First-principles data

- Ta₃Ru [Pm-3n, No. 223], Fe replacing Ru (Fe_Ru), 1 in 8: vdW-DF3-opt2 DOS within ~0.4 eV of EF 0.663 states/eV per atom
- ordered Zr₀.₂₅Ti₀.₇₅PtSi [Pm, No. 6]: r²SCAN+SOC DOS within ~0.4 eV of EF 0.368 states/eV per atom
- V6WSi [Pm-3], Hf substituting for V, 1 in 24: HSE12 (remark: doubtful: the cell isn't fully relaxed) DOS within ~0.4 eV of EF 0.505 states/eV per atom
- CoCu₃Al₅ [C2, No. 5]: DFT (PBEsol) DOS within ~0.4 eV of EF 0.566 states/eV per atom, spin polarisation near the Fermi level -27.48 %, maximum spin magnetic moment on a single atom 0.814 Bohr magnetons
- Ti₃TaN [Pm-3m, No. 221], C replacing N (C_N), 1 in 8: hybrid DFT (HSE06) DOS within ~0.4 eV of EF 0.448 states/eV per atom
- PtSeTe [P3m1, No. 156], neutral Se-site vacancy (V_Se) (site 4 of 5), 45-atom cell: optPBE-vdW DOS within ~0.4 eV of EF 0.379 states/eV per atom
- RbF₂ [I4/mmm, No. 139], Sr replacing Rb (Sr_Rb), 1 in 8: DFT (r2SCAN) DOS within ~0.4 eV of EF 0.876 states/eV per atom
- PtCu6Zn [P-6m2], Cd substituting for Cu (site 1 of 2), 1 in 18: HISS DOS within ~0.4 eV of EF 0.260 states/eV per atom